DFT results

Ta2Zr3C5 (R-3m), (100) face, slab thickness = 8.4 Å by PBE → surface energy 4.01 J/m²